Sc<sub>2</sub>TiZnN (scandium titanium zinc nitride) in P4/mmm, -4.5% uniaxial strain along [001]; PBEsol+DMFT; calculated energy band gap: 0.0 eV
Sn<sub>4</sub>HfZr<sub>3</sub>S<sub>12</sub> (tin hafnium zirconium sulfide) in Pm; v2-sregTM; calculated energy band gap: 1.1 eV
C<sub>4</sub>H<sub>8</sub>I<sub>4</sub>Sn in P-42<sub>1</sub>c, at 6 GPa; DFT (LDA); calculated energy band gap: 2.5 eV
LaAgGa intermetallic in P6<sub>3</sub>/mmc; DFT-HSE06; calculated energy band gap: 0.0 eV
Zn2Hg2SSe3 in R3m; mBJ; calculated energy band gap: 0.9 eV
BeCu<sub>2</sub>SiSe<sub>4</sub> in Fmm2; DFT-PBEsol (remark: doubtful: it relaxed to a cell whose proportions differ from the given one's by over 8%); calculated energy band gap: 0.6 eV
BaCa2Ag2Ga2 in R-3m; LDA+SOC; calculated energy band gap: 0.0 eV
Cd<sub>4</sub>ZnS<sub>5</sub> (cadmium zinc sulfide) in I-4m2, -2.4% biaxial strain in the (001) plane, other dimensions held; DFT-HSE06; calculated energy band gap: 2.4 eV
Hf<sub>3</sub>Fe intermetallic in Pm-3n; PBEsol+DMFT (remark: not the ground state); calculated energy band gap: 0.0 eV
TaPtGe in P21/m; HISS+SOC; calculated energy band gap: 0.0 eV
SO<sub>2</sub> in Aea2; EV93; calculated energy band gap: 3.0 eV
HfAg8 in I4/mmm; HSE12; calculated energy band gap: 0.0 eV
CuInTe2 in I-42d, -2% biaxial strain in the (001) plane; r2SCAN0; calculated energy band gap: 1.8 eV; vs measured: unstrained CuInTe2 (chalcopyrite, I-42d): band gap = 0.95 eV (298 K)
C<sub>15</sub>H<sub>10</sub>O<sub>2</sub> in P-1; r2SCAN+D3(BJ)-ATM; calculated energy band gap: 1.9 eV
Ga<sub>2</sub>Al<sub>4</sub>P<sub>5</sub>As in P3m1, -4.5% biaxial strain in the (0001) plane; PBEsol+D3; calculated energy band gap: 0.5 eV
In<sub>4</sub>BiAs<sub>2</sub>Sb in P-4m2; WC; calculated energy band gap: 0.0 eV
Ba<sub>3</sub>OS<sub>2</sub> in P-3m1, P3m1 order with 33% unlike pairs; r2SCAN0; calculated energy band gap: 4.0 eV
Pd<sub>5</sub>Cu intermetallic in P4/mmm; DFT (LDA); calculated energy band gap: 0.0 eV
SiO2 in P6322, -1.6% uniaxial strain along [11-20]; DFT (LDA); calculated energy band gap: 5.4 eV; vs measured: unstrained SiO2 (phase not stated): band gap = 8.6 eV
ZrPtSe3Te in Cm, at 1 GPa; MGGAC; calculated energy band gap: 0.0 eV
C<sub>10</sub>H<sub>24</sub>N<sub>2</sub>NiO<sub>6</sub> in C2, at 4 GPa; DFT-HSE06; calculated energy band gap: 5.4 eV
CrTaF<sub>6</sub> (chromium tantalum fluoride) in P4/mmm, P4/mmm order with 67% unlike pairs; DFT-PBEsol; calculated energy band gap: 0.0 eV
AuCu<sub>2</sub>Ag intermetallic in I-4m2; DFT-HSE06; calculated energy band gap: 0.0 eV
SrRh<sub>2</sub>S<sub>6</sub> (strontium rhodium sulfide) in P-31m; DFT-HSE06; calculated energy band gap: 0.0 eV